DFT results

[RPBE on r2SCAN geometries] TaN [P-62m, no. 189], hafnium diffusion via vacancies, on Ta's site, paired with a vacancy of Ta (remark: not checked against measurements; may not be converged with the cell's size): solute–vacancy binding energy (positive = attractive) = -0.17 eV
[RPBE on r2SCAN geometries] NbN [P-6m2, no. 187], palladium diffusion via vacancies, on N's site, paired with a vacancy of N (remark: not checked against measurements; the host rearranges differently round the pair and the lone vacancy): solute–vacancy binding energy (positive = attractive) = 0.64 eV
[PBEsol on r2SCAN geometries] RuSi [Pm-3m, no. 221], cadmium diffusion via vacancies, on Si's site, paired with a vacancy of Si (remark: not checked against measurements; may not be converged with the cell's size): solute–vacancy binding energy (positive = attractive) = -0.16 eV
[PBEsol on r2SCAN geometries] OsAl [Pm-3m, no. 221], copper diffusion via vacancies, on Os's site, paired with a vacancy of Os (remark: not checked against measurements): solute–vacancy binding energy (positive = attractive) = 0.24 eV
[PBEsol on r2SCAN geometries] NiSi [Pnma], Sb migration by the vacancy mechanism, on Si's site, paired with a vacancy of Si, axes b < a < c (remark: not checked against measurements): solute–vacancy binding energy (positive = attractive) = 0.51 eV
[RPBE on r2SCAN geometries] TiSi [Pnma], Ir migration by the vacancy mechanism, on Ti's site, paired with a vacancy of Ti, axes b < c < a (remark: not checked against measurements): solute–vacancy binding energy (positive = attractive) = 0.51 eV
[RPBE on r2SCAN geometries] ZrC [Fm-3m, no. 225], tungsten diffusion via vacancies, on Zr's site, paired with a vacancy of Zr (remark: not checked against measurements): solute–vacancy binding energy (positive = attractive) = 0.73 eV
[optB86b-vdW on r2SCAN geometries] AuAl2 [Fm-3m], Ru migration by the vacancy mechanism, on Al's site, paired with a vacancy of Al (remark: not checked against measurements): solute–vacancy binding energy (positive = attractive) = 1.61 eV
[PBEsol on r2SCAN geometries] WC [P-6m2, no. 187], palladium diffusion via vacancies, on C's site, paired with a vacancy of C (remark: not checked against measurements; the host rearranges differently round the pair and the lone vacancy): solute–vacancy binding energy (positive = attractive) = 0.76 eV